| formula | case | functional | remark | Eckart tunneling coefficient of the highest-lying transition state at 100 °C | Eckart tunneling coefficient of the highest-lying transition state at 200 °C | Eckart tunneling coefficient of the highest-lying transition state at 300 °C | Eckart tunneling coefficient of the highest-lying transition state at 400 °C |
|---|---|---|---|---|---|---|---|
| the gas-phase reaction MoOCl4 + Si(CH3)(OSiH3)3 → MoO(CH3)Cl3 + SiCl(OSiH3)3 | second reactant: a molecular model of a methyl; surface modeled: a low-k organosilicate | ωB97M-V//ωB97X-D3(BJ) | - | 1 | 1 | 1 | 1 |
| gas-phase reaction MoOF4 + Si(OH)(OSiH3)3 → MoO(OSi(OSiH3)3)F3 + HF | second reactant: a molecular model of a lone silanol; surface modeled: silica | ωB97M-V//ωB97X-D3(BJ) | - | 1.5 | 1.3 | 1.2 | 1.1 |
| the gas-phase protolysis SiCl4 + H2O → SiCl3OH + HCl | - | ωB97M-V//ωB97X-D3(BJ) | - | 1.2 | 1.1 | 1.1 | 1 |
| gas-phase addition of SiH₄ to MoOCl₃ to form MoH(SiH₃O)Cl₃ | - | ωB97M-V//ωB97X-D3(BJ) | - | 1.1 | 1.1 | 1 | 1 |
| homogeneous gas-phase silylation step Al(CH₃)₃ + SiHCl₃ → Al(SiCl₃)(CH₃)₂ + CH₄ | - | ωB97M-V//ωB97X-D3(BJ) | - | 3.8 | 2.1 | 1.6 | 1.4 |
| formation of Al(CH₂)(CH₃)Cl and CH₄ from Al(CH₃)₂Cl and CH₃ via gas-phase abstraction | - | ωB97M-V//ωB97X-D3(BJ) | - | 9.2 | 3.6 | 2.3 | 1.8 |
| protolytic elimination of CH₄ from SiH(CH₃)₃ + N₂H₄ to form SiH(CH₃)₂(NHNH₂) in the gas phase | - | ωB97M-V//ωB97X-D3(BJ) | - | 2.9 | 1.8 | 1.5 | 1.3 |
| gas-phase oxidative addition Rh(C2H4)2(acac) + HCl → RhH(C2H4)2(acac)Cl | acac: acetylacetonate | ωB97M-V//ωB97X-D3(BJ) | - | 1.4 | 1.2 | 1.1 | 1.1 |
| gas-phase reaction of Co(CH₂CHCH₂)(CO)₂ with H₂ giving the oxidative-addition product CoH₂(CH₂CHCH₂)(CO)₂ | - | ωB97M-V//ωB97X-D3(BJ) | - | 1 | 1 | 1 | 1 |
| gas-phase abstraction Mo(N(CH3)2)4 + OH → Mo(CH3NCH2)(N(CH3)2)3 + H2O | - | ωB97M-V//ωB97X-D3(BJ) | spin-contaminated | 1 | 1 | 1 | 1 |
| gas-phase ligand exchange between BCl₃ and SiH₂I₂ to form BCl₂I and SiH₂ClI | - | ωB97M-V//ωB97X-D3(BJ) | - | 1 | 1 | 1 | 1 |
| gas-phase ligand exchange Ir(EtCp)(chd) + Al(CH3)3 → Ir(CH3)(chd) + Al(EtCp)(CH3)2 | chd: 1,3-cyclohexadiene | ωB97M-V//ωB97X-D3(BJ) | - | 1 | 1 | 1 | 1 |
| gas-phase ligand exchange Ir(acac)(CO)2 + AlCl3 → IrCl(CO)2 + Al(acac)Cl2 | acac: acetylacetonate | ωB97M-V//ωB97X-D3(BJ) | - | 1 | 1 | 1 | 1 |
| gas-phase reaction MoOCl4 + C6H5OH → MoO(OC6H5)Cl3 + HCl | second reactant: a molecular model of a phenolic hydroxyl; surface modeled: an oxidised carbon mask, or a resist | ωB97M-V//ωB97X-D3(BJ) | - | 1.6 | 1.3 | 1.2 | 1.2 |
| homogeneous gas-phase silylation step Zn(C₂H₅)₂ + SiH₂Cl₂ → Zn(SiHCl₂)(C₂H₅) + C₂H₆ | - | ωB97M-V//ωB97X-D3(BJ) | - | 5.5 | 2.5 | 1.8 | 1.5 |
| homogeneous gas-phase silylation step SiH(CH₃)₃ + Si₂H₆ → CH₃Si(CH₃)₂SiH₃ + SiH₄ | - | ωB97M-V//ωB97X-D3(BJ) | - | 1.1 | 1.1 | 1 | 1 |
| the gas-phase reaction CH3CH2OH + Si(OCH3)(OSiH3)3 → Si(OH)(OSiH3)3 + CH3CH2OCH3 | second reactant: a molecular model of a methoxy group; surface modeled: silica | ωB97M-V//ωB97X-D3(BJ) | - | 1.4 | 1.2 | 1.1 | 1.1 |
| gas-phase reaction MoO2Br2 + Si(OCH3)(OSiH3)3 → MoO(OSi(OSiH3)3)(CH3O)Br2 | second reactant: a molecular model of a methoxy group; surface modeled: silica | ωB97M-V//ωB97X-D3(BJ) | - | 1 | 1 | 1 | 1 |
| the gas-phase reaction WF6 + C6H5OH → W(OC6H5)F5 + HF | second reactant: a molecular model of a phenolic hydroxyl; surface modeled: an oxidised carbon mask, or a resist | ωB97M-V//ωB97X-D3(BJ) | - | 1.1 | 1 | 1 | 1 |
| gas-phase reaction SiCl3(CH2CH2CH3) + Si(OSiH3)3 → SiCl2(CH2CH2CH3) + SiCl(OSiH3)3 | second reactant: a molecular model of an E′ centre, which is a threefold Si with an unpaired electron; surface modeled: silica | ωB97M-V//ωB97X-D3(BJ) | - | 1 | 1 | 1 | 1 |
| protolytic elimination of HCl from TiCl₄ + CH₃OH to form Ti(CH₃O)Cl₃ in the gas phase | - | ωB97M-V//ωB97X-D3(BJ) | - | 1.6 | 1.3 | 1.2 | 1.2 |
| gas-phase protolysis CoCp2 + N2H4 → Co(NH2NH)Cp + CpH | - | ωB97M-V//ωB97X-D3(BJ) | - | 1.3 | 1.2 | 1.1 | 1.1 |
| formation of MoI₃ and SiH₃I from MoI₄ and SiH₃ via gas-phase abstraction | - | ωB97M-V//ωB97X-D3(BJ) | - | 1 | 1 | 1 | 1 |
| bimolecular gas-phase abstraction step H + PtCl₂(CO)₂ → PtCl(CO)₂ + HCl | - | ωB97M-V//ωB97X-D3(BJ) | - | 1 | 1 | 1 | 1 |